Computed values

Formula, Symmetry, Case, Theory, Remark, Result
ruthenium oxide (RuO2), P42/mnm, ε_biax = -1.5% in the (001) plane, DFT-PBE, -, density of states within about 0.2 eV of the Fermi energy 0.538 states/eV per atom; E(ε) − E(0) 5.942 meV atom⁻¹; mean in-plane stress (negative in compression) -6.246 GPa
LuPd3 intermetallic, Pm-3m, -, DFT-PBE, doubtful, density of states within about 0.2 eV of the Fermi energy 0.571 states/eV per atom